Computed values

Within SevenNet-0 (machine-learned potential), aragonite-type LaBO₃ (under 6 GPa pressure) (remark: without LO-TO splitting) is found to have a highest Γ-point phonon frequency of 1355 cm⁻¹.

ordered Hf₀.₇₅Zr₀.₂₅S₀.₇₅Se₁.₂₅ (space group P3m1) ((0001) plane strained biaxially by +1.2%) was studied in PBE+D3(BJ), where its unit-cell parameter a equals 3.722 Å, its unit-cell edge length c equals 23.68 Å, its density ρ equals 6.534 g cm⁻³, its mean NN distance equals 2.615 Å, its minimum first-shell distance around Se equals 2.682 Å and its longest Se–X distance (X = first-shell neighbor) equals 2.683 Å.